Formula  Space group  Case  Functional  Result
PdSb2  Fm-3m  wavelength: 633, thickness: 10  DFT-PBEsol  lowest plasma energy E$_{p}$ over electric-field directions 4.93 eV; reflectance at 633 nm 62 %; plasmonic quality factor −ε$_{1}$/ε$_{2}$ at 633 nm 0.10; L* 86; red–green coordinate a* -6; b* 2
NiTe$_{2}$Zr$_{6}$  P$\bar{6}$2m  -  phonons alone in r2SCAN, at 300 K  electron λ$_{mfp}$ (300 K, r2SCAN) 5.8 nm